PBEsol ΔSCF on r2SCAN+rVV10 geometries run on 4H-SiC(0001):H (one H on every first-layer Si), O atom (in OH; bonded to H, and to Si of the surface; accepting an H bond from O) of reacted O2 (split into 2 × OH (with H from the slab, on Si)), coverage 1.02 × 10¹⁴ cm⁻² (remark: not checked against measurements; other products may be lower) finished: core-level O 1s binding-energy shift (relative to O bonded to 2 H in gaseous H2O) = -2.31 eV
HSE06-D3(BJ)//r2SCAN+rVV10 run on amorphous SiO2 with 4.1 OH per nm², reaction Ru(tmm)(CO)3 → Ru(tmm)(CO)2* + CO (Ru(tmm)(CO)3 = tricarbonyl(trimethylenemethane)ruthenium) at a full inhibitor layer of methanesulfonic acid (bound by MeSO3H + OH* → CH3SO3* + H2O; 3.4 per nm²), less one molecule per cell,, 1.45 nm² cell (remark: not checked against measurements; a product has no bond to the surface, and might desorb; one patch of a glass that a learned potential made; the slab has a lower form) finished: reaction energy (from the separated reactants to the adsorbed products) = 0.96 eV, reaction energy (from the separated reactants to the separated products) = 1.25 eV
RPBE//rev-vdW-DF2 run on the reaction H2O2* → 2 OH* on Cu(111) (remark: not checked against measurements) finished: reaction energy (each species adsorbed separately) = -2.69 eV
rev-vdW-DF2 run on NH2NH(a) → NHNH(a) + H(a) on TiN(100)-N/Ti (remark: this method missed its lab check) finished: activation barrier from the adsorbed reactant = 1.06 eV
PBE0-D3(BJ)//ωB97X-D3(BJ) run on gas-phase ligand exchange WH2Cp2 + Al(CH3)2Cl → WHCp2Cl + AlH(CH3)2 (remark: not checked against measurements; the saddle lies below the separated products) finished: activation enthalpy at 298 K (from separated reactants, singlet path) = 95.8 kJ/mol
rev-vdW-DF2 run on hydroxylated α-Al2O3(0001) slab bearing 15.3 bridging OH per square nanometer of surface, band of the O-H stretch of weakly hydrogen-bonded OH bonded to two Al and Mo (one mode per cell) at the reacting site after the step O-H* + O-MoF5* → (O)2MoF4* + HF (earlier: MoF6 binds at O-H and loses F as HF), A_cell = 1.4 nm² (remark: the product may have lower forms) finished: mean length of the stretching bonds = 0.974 Å
r2SCAN+rVV10 on rev-vdW-DF2 geometries run on bare Co(0001), ordered monolayer of the phosphonic acid C4H11O3P (R-PO(OH)2 → RPO3* + H2, R = butyl), 3.81 molecules per nm², 1 per cell (remark: not checked against measurements) finished: reaction energy per molecule (from the uncoated surface and the gas, negative if favourable) = -1.28 eV, work function of the uncoated surface = 5.11 eV
r2SCAN with half a core hole run on amorphous oxide with a metal composition of In:Ga:Zn = 3:1:2, O atom (neighbours Zn at 1.97 Å (which has 3 O), Zn at 2.00 Å (4 O), Zn at 2.09 Å (4 O), In at 2.10 Å (5 O); 2.43 Å from the defect) at an O vacancy (charge 0; the missing O was bonded to 2 In and 2 Zn; nearest metals Zn at 1.7 Å, In at 2.0 Å, Zn at 2.3 Å, In at 2.5 Å and In at 3.2 Å), 1 eV broadening applied, energy calibrant: measured ZnO peak (remark: not checked against measurements; a learned potential made the glass; it may ionize in a larger cell) finished: peak cross-section of the O K-edge absorption (1st of 3 peaks) = 0.98 Mb, peak cross-section of the O K-edge absorption (2nd of 3 peaks) = 0.69 Mb, peak cross-section of the O K-edge absorption (3rd of 3 peaks) = 0.59 Mb
PBE0-D3(BJ) run on the gas-phase reaction Si(nPr)Cl3 + NH3 → SiCl3(NH2) + C3H8 (remark: not checked against measurements; the barrier from the reactants' complex may be much higher) finished: activation enthalpy at 298 K (one step, from separated reactants) = 192.8 kJ/mol, activation entropy at 298 K and 1 bar (one step, from separated reactants) = -153 J/(mol K)
TASK on r2SCAN geometries run on bulk InP (F-43m) in which 3.7% of the phosphorus sites are occupied by silicon (impurity density 7.3×10²⁰ cm⁻³), non-SOC calculation, ordered array of charge-neutral dopants, undoped r2SCAN+rVV10 cell parameters (remark: the same calculation in HSE06 missed its lab check) finished: rise of the absorption edge (undoped host with as many holes in rigid bands) = 0.368 eV, optical effective mass (undoped host with as many holes in rigid bands) = 0.500 m_e, unscreened plasma energy (undoped host with as many holes in rigid bands) = 1.42 eV
optB88-vdW on rev-vdW-DF2 geometries run on bare anatase TiO2(101), ordered monolayer of the thiol C6H6S (R-SH → RS* + H*, R = phenyl, H* on a surface anion), 2.58 molecules per nm², 1 per cell (remark: not checked against measurements; protons moved, so the layer isn't quite the equation's product) finished: reaction energy per molecule (from the uncoated surface and the gas, negative if favourable) = -1.44 eV
r2SCAN+rVV10 with PBEsol's Born charges and ε∞ run on Sn-alloyed BaTiO3 perovskite with 4 Sn on the Ti sublattice per 8 formula units, one quasi-random cell, stress-free, space group Cc, pseudocubic axes a ≤ b ≤ c, single domain at 0 K and fixed strain (remark: this method missed its lab check) finished: mean static permittivity = 27.6, static permittivity along a = 29.0, static permittivity along b = 26.8, static permittivity along c = 26.8
r2SCAN+rVV10 + transition-state theory with a kT/h prefactor run on N(Ga)2(Al) dangling-bond defect near the interfaces of Si3N4 with the polar faces of Al0.25Ga0.75N, 0.9 Å into the Al0.25Ga0.75N from interface 2, the N face, (000-1), of Al0.25Ga0.75N against Si3N4, total charge 0, reaction: N• + H2 → N-H + H (remark: one path at one site in one model; the released atom ends up bonded, not free; not checked against measurements) finished: log10 of the zero-point-corrected forward rate per second (at 125 °C) = 10.7, log10 of the zero-point-corrected forward rate per second (at 400 °C) = 11.9, log10 of the zero-point-corrected reverse rate per second (at 125 °C) = 5.0, log10 of the zero-point-corrected reverse rate per second (at 400 °C) = 8.5
PBEsol run on Al3Sc, close-packed B-type step (triangular microfacet) on the (111) surface, L12 structure, unreconstructed, one layer high, from the vicinal (332) surface with terraces 13.3 Å wide, second lowest-energy edge termination in PBEsol at midway chemical potentials, whose least coordinated atom is Sc with 7 neighbours, with 0.33 more Sc atoms per period than the crystal and its terraces would have, for the Al atom with 7 neighbours within 3.46 Å finished: outward displacement from the bulk site (normal to the vicinal surface) = 0.06 Å, mean change in its bond lengths from the bulk = -0.2 %
HSE06 on r2SCAN+rVV10 geometries run on polar orthorhombic (Pca21) HfO2 with Ba on 3.12% of the cation sites and compensating vacancies on 1.56% of the O sites, uniform cation-plane-crossing switching path through Pbcm (oxygen crosses), (001) film, ε_biax = -3%, one quasirandom Hf31BaO63 cell finished: computed band gap (at the transition state) = 5.21 eV
r2SCAN-D4//ωB97X-D3(BJ) run on gas-phase dissociative ionization e⁻ + PhCF3 → C7H4F3⁺ (SMILES FC(F)(F)c1[c]cccc1) + H + 2 e⁻, parent molecule: trifluoromethylbenzene finished: thermochemical threshold energy at 0 K = 13.38 eV
r2SCAN run on monoclinic (P21/c) Hf0.5Zr0.5O2 with La on 3.12% of the cation sites, Gd on 3.12% of the cation sites and compensating vacancies on 1.56% of the O sites, stress-free, one quasi-random Hf15Zr15LaGdO63 cell finished: mean static permittivity (at fixed strain) = 19.4, lowest principal static permittivity (at fixed strain) = 16.3, middle principal static permittivity (at fixed strain) = 20.4, highest principal static permittivity (at fixed strain) = 21.5
HSE06 on r2SCAN geometries run on amorphous oxide with a metal composition of In:Ga:Zn = 1:4:1, O atom (bonded to 1 In and 2 Ga at 1.87 to 2.02 Å), no defects, quench #1 (remark: such values missed their lab check; a learned potential made the glass) finished: quadrupole coupling C_Q of ¹⁷O = 7.30 MHz
CCSD(T)//ωB97X-D3(BJ) run on electron ionization of gaseous Fe(OH)2 with neutral loss of Fe(OH) to leave OH⁺ and 2 free electrons (remark: not checked against measurements; a ground state's spin is unsure) finished: thermochemical threshold energy at 0 K = 17.57 eV
r2SCAN ΔSCF run on amorphous oxide of In and Ga in the atomic ratio 1:2, O atom (neighbours Ga at 1.91 Å (which has 4 O), Ga at 1.92 Å (5 O), In at 2.18 Å (6 O); 3.41 Å from the defect) at an O vacancy (charge +2; the missing O was bonded to 4 In; nearest metals In at 2.0 Å, In at 2.2 Å, In at 2.5 Å, Ga at 3.2 Å and In at 3.5 Å) (remark: not checked against measurements; a learned potential made the glass; includes a lasting rearrangement of the glass; without the cell's charged background, about 0.2 eV higher per unit of positive charge) finished: core-level O 1s binding-energy shift (relative to its element's mean in the defect-free film) = 0.92 eV
ωB97M-V//ωB97X-D3(BJ) run on gaseous BF3(OMe2), name: (dimethyl ether)trifluoroboron finished: change in the cation's energy on relaxing from the neutral's geometry (the cation is in loosely held pieces) = -1.78 eV
transition-state theory on r2SCAN+rVV10 run on W(110) (clean surface), reaction [O]* + Mo(CO)6 → [O]Mo(CO)5* + CO at a full inhibitor layer of CF3COOH (bound by CF3COOH → C2OF3* + O* + ½ H2; 3.4 per nm²), less one molecule per cell,, 1.48 nm² supercell, gas pressure 10 Pa (remark: not checked against measurements; an upper limit; with estimated vibrations) finished: log10 of the net rate per site in s⁻¹, ignoring competing reactions (150 °C) = 4.1, log10 of the net rate per site in s⁻¹, ignoring competing reactions (250 °C) = 4.1, log10 of the net rate per site in s⁻¹, ignoring competing reactions (350 °C) = 4.1
rev-vdW-DF2 run on elementary step CH3C(CH)OH* + * → CH3C(CH)O* + H* on Mo(110) (remark: this method missed its lab check) finished: activation barrier from the adsorbed reactant = 0.47 eV
HSE06+rVV10 on r2SCAN+rVV10 geometries run on one Cd atom on free-standing pristine graphene (remark: not checked against measurements) finished: barrier to pass through the sheet from where it lands = 13.50 eV
HSE06 run on V_O + 2 H near the amorphous SiO2/amorphous InGaZnO4 interface, model 2, d_int = 0.5 Å (in a-InGaZnO4, from interface #1) (remark: one site in one model; includes a wider rearrangement of the stack; not checked against measurements) finished: binding energy (positive if bound) relative to 2 free H atoms (charge 0 before and after) = 5.45 eV
rev-vdW-DF2 run on decomposition of surface-bound Rh(CH2CHCH2)3 to surface-bound Rh(CH2CHCH2)2(CH2CHCH) and H on Rh(111) with 3.2 coadsorbed CH2CHCH2 per nm², lateral cell area: 1.57 nm² finished: C-H distance in the transition state (breaking bond) = 1.67 Å, magnitude of the transition state's imaginary frequency (rigid slab) = 973 cm-1, net Bader charge on the adsorbate in the transition state = -0.12 e, zero-point correction to the forward barrier = -0.23 eV
LAK on r2SCAN geometries run on amorphous In-Zn oxide (In:Zn = 1:3), O atom (bonded to 4 Zn at 1.93 to 2.18 Å), defect-free, quenched sample 2 (remark: such values missed their lab check; a learned potential made the glass) finished: quadrupole coupling C_Q of ¹⁷O = -1.65 MHz
r2SCAN with semicore states run on a-InGaZnO4 model prepared by cooling at 3 K/ps, O atom (bonded to 2 In and 2 Zn at 1.85 to 2.41 Å), no defects, quench #5 (remark: such values missed their lab check; a learned potential made the glass) finished: quadrupole coupling C_Q of ¹⁷O = 2.53 MHz
r2SCAN run on TaC (Fm-3m, No. 225), N bound to the C vacancy, nitrogen with 6 Ta in its first coordination shell finished: Bader charge of N = -1.78 e, Bader volume of N = 11.4 Å³
ωB97M-V//ωB97X-D3(BJ) run on the gas-phase dissociation In(EtCp)Me⁺ → InMe⁺ + EtCp (remark: not checked against measurements) finished: dissociation energy at 0 K = 2.87 eV
harmonic transition-state theory on optB88-vdW//rev-vdW-DF2 run on decomposition of adsorbed Ir(CH2CHCH2)(CO)3 to adsorbed Ir(CO)3 and adsorbed CH2CHCH2 on the Ir(111) surface (remark: the same calculation in rev-vdW-DF2 missed its lab check on barriers; a bond is so stretched that an adsorbate may be little more than its pieces; a ligand is bound by another atom than usual; it probably has a faster way to split) finished: log10 of the forward rate constant in s⁻¹ (200 °C) = 5.8, log10 of the forward rate constant in s⁻¹ (300 °C) = 6.9, log10 of the forward rate constant in s⁻¹ (400 °C) = 7.6
RPBE//rev-vdW-DF2 run on CCHCH(O)CHCCC adsorbate on Ru(10-11) (remark: the same calculation in rev-vdW-DF2 missed its lab check) finished: formation energy (against CH4(g), H2O(g) and H2(g)) = 9.84 eV